Simulation summary

At the r²SCAN+rVV10 level, a single Ru adatom on two layers of pseudomorphic Ta on W(110) (remark: the added element's arrangement is assumed) shows a distance to the nearest Ta atom (at the easiest hop's saddle) of 2.37 Å, a height above the clean surface's outermost atom (at the easiest hop's saddle) of 1.81 Å, a Bader charge (at the easiest hop's saddle) of -0.85 e and a magnitude of its Hirshfeld spin moment (at the easiest hop's saddle) of 0.00 μB.
According to r²SCAN+rVV10, a single Ru adatom on Sn-substituted Ta(110) (Sn in 1/4 of the top layer) (remark: probably depends on the cell's size; the added element's arrangement is assumed) has a distance to the nearest Ta atom (at the easiest hop's saddle) of 2.28 Å, a height above the clean surface's outermost atom (at the easiest hop's saddle) of 1.26 Å, a Bader charge (at the easiest hop's saddle) of -0.80 e and a magnitude of its Hirshfeld spin moment (at the easiest hop's saddle) of 0.00 μB.